Crystal	Space group	measured	Theory	Remark	Result
Mg2SnF6	P-31m	-	HSE06	-	calculated minimum direct band gap 5.64 eV; calculated E<sub>gap</sub> with SO coupling 5.44 eV
Be<sub>2</sub>H<sub>8</sub>Rb<sub>2</sub>Sr	R-3m, #166	-	HSE06	-	calculated minimum direct band gap 5.68 eV
Cd<sub>4</sub>Se<sub>3</sub>Te	P-43m, #215	-	HSE06+D3	-	calculated minimum direct band gap 1.46 eV; mass per unit volume 5.81 g/cm3; E<sub>hull</sub> (compound itself excluded from the hull) 12 meV atom⁻¹
BaCoO<sub>2</sub>	P3<sub>1</sub>21, #152	-	HSE06	-	calculated minimum direct band gap 2.61 eV
CaSe<sub>4</sub>Y<sub>2</sub>	P2/m, #10	-	HSE06	-	calculated minimum direct band gap 1.98 eV
K2Mg2Si2O7	P-31m	-	r2SCAN	-	calculated minimum direct band gap 6.11 eV
rhombohedral BiFeO<sub>3</sub>	-	density 8.37 g/cm³	HSE06	-	calculated minimum direct band gap 3.57 eV; mass per unit volume 8.28 g/cm3; E<sub>hull</sub> (compound itself excluded from the hull) 25 meV atom⁻¹
Ho<sub>2</sub>O<sub>7</sub>V<sub>2</sub>	Fd-3m, #227	-	HSE06	4f levels left out	calculated minimum direct band gap 2.35 eV
PbTiO3	R-3	PbTiO3 (macedonite, tetragonal perovskite, P4mm): density 7.82 g/cm³	HSE06+D3	-	calculated minimum direct band gap 3.54 eV; mass per unit volume 6.83 g/cm3; E<sub>hull</sub> (compound itself excluded from the hull) 43 meV atom⁻¹
AgBi<sub>2</sub>F<sub>12</sub>	P-1, #2	-	HSE06	-	calculated minimum direct band gap 2.72 eV; calculated E<sub>gap</sub> with SO coupling 2.65 eV
AlSiCN	Pmc21	-	HSE06	-	calculated minimum direct band gap 4.36 eV
CaLaCrTiO6	Pc	-	HSE06	-	calculated minimum direct band gap 3.85 eV
Sr2Ta2O7	P21/c	Sr2Ta2O7 (Cmcm): band gap 4.6 eV (powder)	HSE06	-	calculated minimum direct band gap 4.53 eV
Ca<sub>3</sub>O<sub>8</sub>V<sub>2</sub>	C2/m, #12	Ca3O8V2 (R3c): optical gap 3.5 eV (fundamental absorption boundary, optical absorption)	HSE06	-	calculated minimum direct band gap 5.25 eV
Ag<sub>2</sub>S<sub>3</sub>Si	P2<sub>1</sub>/c, #14	-	HSE06	-	calculated minimum direct band gap 2.71 eV
CuGe2As3	Cc	-	HSE06	-	calculated minimum direct band gap 0.12 eV